Calculations on the reaction Ru(cod)(CO)3* → Ru(cyclo[CCH2CH2CHCHCH2CH2CH])(CO)3* + H* on Ru(0001) (cod: 1,5-cyclooctadiene) with rev-vdW-DF2 yield a r(C···H) of the scissile bond in the transition structure of 1.52 Å, a magnitude of the TS imaginary frequency with the slab atoms held fixed of 525 cm⁻¹, a net atomic Bader charges summed over the adsorbate in the transition state of -1.25 e and a ZPE difference between transition state and initial state of -0.20 eV.